DFT results

formula	system	theory	remark	result
B1 CdO	-	SevenNet-l3i5 (machine-learned potential)	-	Hill-averaged shear modulus G_H 42.17 GPa; VRH Young's modulus 113.9 GPa; C11 180.0 GPa; C12 101.1 GPa; C44 44.09 GPa; ν (Hill average) 0.351
chalcopyrite ZnGeAs₂	As-site Si, biaxial ε_∥ = +3% on (001), doping level 1/16	vdW-DF-cx	doubtful: it includes the strain energy of another functional's geometry	substitution energy 1.04 eV